DFT results

1. a free-standing (011) film of 8 cation layers cut from polar orthorhombic (Pca21) HfO2, polar axis c, in-plane lattice relaxed, with areas as cut, with 1 × (OH⁻ added on the positive face and H⁺ added on the negative face) per 37 Å² cell: r²SCAN+rVV10 (remark: not checked against measurements; sensitive to the arrangement of H; the k-mesh can miss a band edge) ionisation energy (polarization's positive face) 7.10 eV, ionisation energy (polarization's negative face) 6.08 eV, electron affinity (polarization's positive face) 2.66 eV, electron affinity (polarization's negative face) 1.64 eV, computed band gap (counting any surface states) 4.4 eV
2. a free-standing (010) film of 7 cation layers cut from monoclinic (P21/c) Hf0.5Zr0.5O2, Hf and Zr in alternate planes, bare: HSE06 on r²SCAN+rVV10 geometries (remark: not checked against measurements; the k-mesh can miss a band edge) ionisation energy (mean of both faces) 8.99 eV, electron affinity (mean of both faces) 3.79 eV, computed band gap (counting any surface states) 5.2 eV